Simulation summary

Crystal, Symmetry, Theory, Resistivity at 300 K [μΩ cm]
ZnAgCu, I4mm, DFT (PBEsol), 4.7
Al1 Mo2 Ti3, P4/mmm, r2SCAN meta-GGA, 29.6
In3 Mg3 Pt1 Rh2, P6̄2m, DFT (PBEsol), 17.9
Al3 Co1, Cmcm, DFT (PBEsol), 16.6